Computed values

crystal; theory; remark; result
amorphous Ge–Sb–Te (31 at.% Ge, 33 at.% Sb and 36 at.% Te); r2SCAN with HSE06's shift; a learned potential made the glass; index of refraction at 1550 nm 5.369
amorphous Fe–Hf–B (63 at.% Fe, 20 at.% Hf and 17 at.% B); r2SCAN; a learned potential made the glass; "ρ 9.582 g/cm3; ⟨CN⟩ 11.8; average bond length 2.596 Å; formation energy relative to the pure elements -0.0284 eV/atom"
amorphous TiGeTaOx (Ti:Ge:Ta = 76:15:9); r2SCAN; a learned potential made the glass; static relative permittivity εr 25.4
amorphous Si92Al8 oxide; r2SCAN+rVV10; a learned potential made the glass; "ρ 2.214 g/cm3; Young modulus 72.2 GPa; mean number of nearest neighbours around a cation 4.00; average bond length 1.629 Å; formation energy relative to the pure elements -2.98 eV/atom"